* tungsten ditelluride, freestanding sheet: r2SCAN+SOC valence band maximum below the vacuum level 4.56 eV
* MgCdCl4, freestanding sheet: PBE valence band maximum below the vacuum level 7.90 eV
* hafnium disulfide, freestanding sheet, +1% uniaxial strain along a shortest lattice vector: PBEsol valence band maximum below the vacuum level 6.43 eV
* Bi5SbSeTe8, sheet: revPBE+D3(BJ) valence band maximum below the vacuum level 5.22 eV
* In2SeS, freestanding sheet: PBEsol (remark: doubtful) valence band maximum below the vacuum level 6.19 eV
* TiMo3S6Se2, freestanding sheet: MS2 (remark: doubtful) valence band maximum below the vacuum level 5.93 eV
* SnPt4Se10, sheet: PBE valence band maximum below the vacuum level 5.41 eV
* Bi2Te2Se, freestanding sheet, +0.8% biaxial strain in its plane: PBE0@PBE valence band maximum below the vacuum level 6.09 eV
* InGaSSe, freestanding sheet: MS2 (remark: doubtful) valence band maximum below the vacuum level 6.25 eV
* YLuCl6, freestanding sheet, +0.75% biaxial strain in its plane: PBE valence band maximum below the vacuum level 8.35 eV
* SnCdS2, freestanding sheet: r²SCAN (remark: doubtful) valence band maximum below the vacuum level 6.05 eV
* gallium telluride, freestanding sheet: PBE valence band maximum below the vacuum level 5.31 eV
* Mg2SnSe6O, sheet: r2SCAN+D3(BJ) (remark: doubtful) valence band maximum below the vacuum level 6.36 eV
* germanium monosulfide, freestanding sheet, on the lattice of GeSe: PBE+SOC valence band maximum below the vacuum level 5.04 eV
* MoSeTe, freestanding sheet: r²SCAN (remark: doubtful) valence band maximum below the vacuum level 5.70 eV
* tin monosulfide, freestanding sheet: PBE valence band maximum below the vacuum level 4.63 eV